Calculated properties

Crystal & Case & Theory & Remark & Result \\
\hline
SiH3N(CH3)2* dissociation to N(CH3)2* + SiH3* on Mo3Si(110)-Si & - & RPBE//rev-vdW-DF2 & not checked against measurements & reaction energy at infinite separation of the adsorbed species 0.46 eV \\
elementary step SiCl2CH2CHCH2* → SiClCH2CHCH2* + Cl* on the Si-terminated (011) surface of MnP-type RhSi (axes b < a < c) & - & optB88-vdW//rev-vdW-DF2 & not checked against measurements & reaction energy at infinite separation of the adsorbed species -0.43 eV \\
AlH2(N(CH3)3)(a) → AlH(N(CH3)3)(a) + H(a) on RhAl (110) with Al/Rh termination & - & RPBE//rev-vdW-DF2 & this method puts whole depositions too far uphill & reaction energy at infinite separation of the adsorbed species -0.09 eV \\
bare Ru(0001) slab & reaction AlMe2(OiPr) → C5H12AlO* + H* (by C-H scission; AlMe2(OiPr) = isopropoxodimethylaluminium), supercell area of 1.01 nm² & rev-vdW-DF2//r2SCAN+rVV10 & not checked against measurements & reaction energy before product desorption, relative to the separated reactants -2.98 eV \\
CCHCHCC(C)O* fragmentation step giving CCHCHC* + CCO* on an Ir(111) slab & - & rev-vdW-DF2 & not checked against measurements & reaction energy at infinite separation of the adsorbed species -0.53 eV \\
CH3CHCH(a) → CH3CCH(a) + H(a) on the Al-terminated (110) face of Al3Ta & - & optB88-vdW//rev-vdW-DF2 & not checked against measurements & reaction energy at infinite separation of the adsorbed species 0.62 eV \\
reaction Mo((CH3)3CN)2(N(CH3)2)* → Mo((CH3)3CN)(N(CH3)2)* + (CH3)3CN* on Si-terminated tetragonal MoSi2(112) & - & rev-vdW-DF2 & this method puts whole depositions too far uphill & reaction energy at infinite separation of the adsorbed species -0.96 eV \\
OH-terminated amorphous TiO2 (4.1 OH nm⁻²) & reaction O-[C3H9Si]* + Hf(NMe2)4 → O-Hf(NMe2)3* + [C3H9Si]NMe2 (Hf(NMe2)4 = tetrakis(dimethylamido)hafnium) at a full inhibitor layer of (dimethylamino)trimethylsilane (bound by SiMe3(NMe2) + H* → SiC3H9* + C2H7N; 3.4 per nm²), less one molecule per cell,, supercell area of 1.46 nm² & optB88-vdW//r2SCAN+rVV10 & not checked against measurements; one patch of a glass that a learned potential made & reaction energy before product desorption, relative to the separated reactants -0.62 eV; reaction energy to the fully separated products, referenced to the separated reactants -0.47 eV \\
bare Cu(111) slab & reaction [C2H5O]* + HfCp(NMe2)3 → NMe2* + [C2H5O]Hf(C5H5)(NMe2)2 (HfCp(NMe2)3 = (cyclopentadienyl)tris(dimethylamido)hafnium) at a full inhibitor layer of ethanol (bound by EtOH → C2H5O* + ½ H2; 4.7 per nm²), less one molecule per cell,, supercell area of 1.48 nm² & rev-vdW-DF2//r2SCAN+rVV10 & not checked against measurements & reaction energy before product desorption, relative to the separated reactants -0.95 eV; reaction energy to the fully separated products, referenced to the separated reactants -0.25 eV \\
H/Si0.5Ge0.5(100)-(2×1) at a coverage of one H on each dimer atom & etch step (*Si)GeH3 → *SiH + GeH2(g) (GeH2 leaving; once the site has reacted with 2 H2), Ge–H = 1.53/1.53/1.54 Å and Ge–Si = 2.39 Å at the reacting Ge before scission of its 1.53 and 2.39 Å bonds, 1.22 nm² supercell & RPBE//r2SCAN+rVV10 & r2SCAN+rVV10 missed its lab check on desorption; may include the relief of strain in an etched pit; one random arrangement of the alloy & energy change on reaction to the separated products 1.25 eV \\
conversion of surface-bound cyclo[CH(O)CH2CH2CHCHCH] to cyclo[CH(O)CH2CHCHCHCH] by O adatoms, with OH* as co-product, on Rh(111) & - & rev-vdW-DF2 & not checked against measurements & reaction energy at infinite separation of the adsorbed species 0.12 eV \\
Cu2O(100) with 5.6 bridging OH per 100 Å² (model for the native oxide on copper) & reaction [C5H7O2]* + Ru(tmm)(CO)3 → [C5H7O2]Ru(tmm)(CO)2* + CO (Ru(tmm)(CO)3 = tricarbonyl(trimethylenemethane)ruthenium) at a full inhibitor layer of acetylacetone (enol) (bound by Hacac + OH* → C5H7O2* + H2O; 2.8 per nm²), supercell area of 1.43 nm² & rev-vdW-DF2//r2SCAN+rVV10 & not checked against measurements & reaction energy before product desorption, relative to the separated reactants 1.07 eV \\
the reaction Al(CH3)3Cl* + WCl4* → Al(CH3)2Cl* + W(CH3)Cl4* on W(110) & - & optB88-vdW//rev-vdW-DF2 & this method puts whole depositions too far uphill; a bond is so stretched that an adsorbate may be little more than its pieces & reaction energy at infinite separation of the adsorbed species 0.22 eV \\
reaction Mo((CH3)3CN)2(N(CH3)2)2* + H* → Mo((CH3)3CN)2(N(CH3)2)* + HN(CH3)2* on Mo(110) & - & RPBE//rev-vdW-DF2 & this method puts whole depositions too far uphill & reaction energy at infinite separation of the adsorbed species -0.67 eV \\
clean (100)-oriented TiN surface & reaction PhSH → SPh* + H* (by S-H scission, on the surface's metal atoms; PhSH = benzenethiol), supercell area of 1.16 nm² & RPBE//r2SCAN+rVV10 & not checked against measurements & reaction energy to the adsorbed products relative to the separated reactants (annealed surface) -0.16 eV \\
Si2H6(a) + F(a) → SiH3SiH2(a) + HF(a) on NbSi2(10-12) (Si-terminated) & - & rev-vdW-DF2 & not checked against measurements & reaction energy at infinite separation of the adsorbed species 0.49 eV \\